[HSE06-D3//r2SCAN+rVV10] octafluorocyclobutane adsorbed on bare β-Si3N4(0001), coverage 0.67 per nm², reacted: split into C4F5 (on N and Si) and 3 × F (on Si), 3 C-F bonds opened (remark: not checked against measurements; the surface is metastable, as it has a lower form; other products may be lower): reactive adsorption energy relative to the gas-phase molecule (negative = exothermic) = -6.99 eV
[HSE06] BN [F-43m], O on N's site next to a vacancy of B, charge -1, spin 1/2, about Cs symmetry, nucleus: B with 4 N at 1.51 to 1.59 Å, 1.51 Å from the atom with the most spin: CQ(¹¹B) = 0.48 MHz, electric field gradient asymmetry parameter = 0.65, spin density integrated over the atom's Voronoi cell = -0.008 electrons, site-projected net spin of s character (PAW sphere) = -0.004 electrons, atomic p spin population ρp (PAW sphere) = -0.013 electrons
[r²SCAN] tantalum mononitride [P-62m, no. 189], Br trapped at a vacancy of Ta, lowest-energy Ta site, Br coordinated by 6 N and 1 Ta: net Bader charge of bromine = -0.37 e, Br Bader volume = 18.7 Å³
[r²SCAN] 2H-aluminum nitride, nearest-neighbor H(i)–Ti(Al) pair, μ_tot(q = +1) = 1 μB, μ_tot(q = 0) = 0 μB, q = 0 in a metastable atomic configuration (remark: one charge is never the lowest (negative U); a lower electronic state was found; such energies were too low in their lab check): vertical photoionization energy for electron emission from charge state 0 = 1.61 eV, vertical emission energy for radiative hole capture at charge state 0 = 3.30 eV
[RPBE//rev-vdW-DF2] the reaction Al(N(CH3)2)(EtCp)* → Al(EtCp)* + N(CH3)2* on Al-terminated Ni2Al3(10-11) (remark: this method puts whole depositions too far uphill): ΔEr (each adsorbed species calculated separately) = -0.68 eV
[RPBE at r2SCAN's lattice] monoclinic hafnium dioxide [P2_1/c, no. 14], nearest-neighbor Si(Hf)–Sc(Hf) pair, charge -2, C1 symmetry, local vibrational mode: the 2nd highest of 2, mainly a stretch of O-Si (remark: its lab check passed, but had no case like this; may lie within the host's longitudinal optical band): harmonic vibrational wavenumber = 795 cm⁻¹
[RPBE//r2SCAN+rVV10] rutile SnO2(110), initially bare, after 4.7 H per nm² were adsorbed, 1.29 nm² slab cell (remark: a rebuilt layer, which a real surface needn't reach; electrons probably enter the slab's conduction band, so it's sensitive to the cell and method; sensitive to the slab's thickness): ΔE_vac vs. the unmodified surface (referenced to the potential deep in the slab) = -2.04 eV
[TASK] an O vacancy with added H near the interface of Al2O3 on Ga-terminated GaAs(001), 0.1 Å into the amorphous Al2O3 from interface 1, the upper cation-terminated (001) face of GaAs against Al2O3 (remark: one site in one model; shallow levels aren't counted; includes a wider rearrangement of the stack; its depth differs with its charge): stable charge state q at EF = EV (GaAs) = 3 e, stable charge q at the GaAs conduction-band edge Fermi level position = -1 e